First-principles data

Within HISS, an N vacancy near the interface of Al2O3 on GaN(0001) (6.2 Å into the GaN from interface 2, the N face, (000-1), of GaN against Al2O3, at a site bonded to 4 Ga) (remark: one site in one model; the same calculation in HSE06 missed its lab check) is found to have an ε(+3/+1) − E_VBM, GaN of 0.79 eV, an ε(+1/0) − E_VBM, GaN of 3.52 eV and an ε(0/-1) − E_VBM, GaN of 3.61 eV.